r²SCAN run on Co3Si2 [R-3m] finished: magnetic moment per atom = 0.31 μ_B/atom